First-principles data

[r²SCAN] HfRhPdGa in F-43m, no. 216: total DOS at the Fermi energy calculated with SOC = 0.58 per eV per atom
[r²SCAN] ZrTi6Sb6 in P6/mmm, no. 191: total DOS at the Fermi energy calculated with SOC = 0.40 per eV per atom
[r²SCAN] ThCu3Al2 in Cmmm, no. 65: total DOS at the Fermi energy calculated with SOC = 0.35 per eV per atom
[r²SCAN] Y3RhSn2 in Pnma, no. 62: total DOS at the Fermi energy calculated with SOC = 0.40 per eV per atom
[r²SCAN] VMoCoPt in Pmmm, no. 47: total DOS at the Fermi energy calculated with SOC = 0.56 per eV per atom
[r²SCAN] SrIr3Si7 in R-3c, no. 167: total DOS at the Fermi energy calculated with SOC = 0.24 per eV per atom
[r²SCAN] NpCoGe2 in Cmcm, no. 63: total DOS at the Fermi energy calculated with SOC = 0.61 per eV per atom
[r²SCAN] Mg8Pt2Si in Immm, no. 71: total DOS at the Fermi energy calculated with SOC = 0.36 per eV per atom, atomization energy per atom with SOC = 3.03 eV atom⁻¹
[r²SCAN] Mn3Sn2S2 in R-3m, no. 166: total DOS at the Fermi energy calculated with SOC = 0.41 per eV per atom
[r²SCAN] Cu2HfSi in Cmcm, no. 63: total DOS at the Fermi energy calculated with SOC = 0.31 per eV per atom, atomization energy per atom with SOC = 5.02 eV atom⁻¹
[r²SCAN] Sc3PtN in Pnma, no. 62: total DOS at the Fermi energy calculated with SOC = 0.81 per eV per atom, atomization energy per atom with SOC = 5.88 eV atom⁻¹
[r²SCAN] Pd2Cu2Au7 in Immm: total DOS at the Fermi energy calculated with SOC = 0.32 per eV per atom
[r²SCAN] NbIr4Zn3 in P4/mmm, no. 123: total DOS at the Fermi energy calculated with SOC = 0.21 per eV per atom, atomization energy per atom with SOC = 4.95 eV atom⁻¹
[r²SCAN] CaAu2In in P63/mmc, no. 194: total DOS at the Fermi energy calculated with SOC = 0.38 per eV per atom
[r²SCAN] PdPtAuIn in F-43m, no. 216: total DOS at the Fermi energy calculated with SOC = 0.39 per eV per atom
[r²SCAN] Hf2Au2In in P42/mnm, no. 136: total DOS at the Fermi energy calculated with SOC = 0.38 per eV per atom